First-principles data

- Ba$_{3}$AlO (No. 221): r²SCAN+rVV10 density 4.69 g/cm³, energy above competing phases 17 meV/atom, cohesive energy 3.90 eV/atom, states at Fermi level 0.69 per eV per atom
- ScUO$_{4}$ (No. 123): r2SCAN density 8.24 g/cm³, energy above competing phases 29 meV/atom, cohesive energy 7.12 eV/atom
- LiScNiGe (No. 216): PBE density 5.47 g/cm³, energy above competing phases 2 meV/atom, cohesive energy 4.18 eV/atom
- TlInSe$_{2}$ (No. 119): r²SCAN+rVV10 density 6.91 g/cm³, cohesive energy 3.23 eV/atom [experiment: TlInSe2 (tetragonal, I4/mcm): density 7.18 g/cm³ (single crystal, 293 K)]
- RaZnTe$_{2}$ (No. 119): r2SCAN density 6.59 g/cm³, cohesive energy 3.05 eV/atom
- LiV2Ru4As (P4/mmm): r2SCAN density 9.43 g/cm³, cohesive energy 5.18 eV/atom, states at Fermi level 0.13 per eV per atom
- BaNi$_{2}$Pb (No. 99): r2SCAN density 8.30 g/cm³, energy above competing phases 233 meV/atom, cohesive energy 3.70 eV/atom, states at Fermi level 0.60 per eV per atom
- RbCrO2 (P63/mmc): r²SCAN+U density 5.41 g/cm³, energy above competing phases 17 meV/atom